DFT results

Compound & Case & Method & Remark & Charge state stable throughout the band gap of amorphous InGaZn4O7 [e] \\
\hline
near-interface oxygen vacancy in a-Al2O3/a-InGaZn4O7 & 0.7 Å deep in a-Al2O3, measured from interface 1 & r2SCAN & one site in one model; shallow levels aren't counted; includes a wider rearrangement of the stack; a lower structure may be missing & 2 \\
near-interface oxygen vacancy in a-HfO2/a-InGaZn4O7 & 0.1 Å deep in a-InGaZn4O7, measured from interface 2 & HISS & one site in one model; shallow levels aren't counted; a lower structure may be missing & 2 \\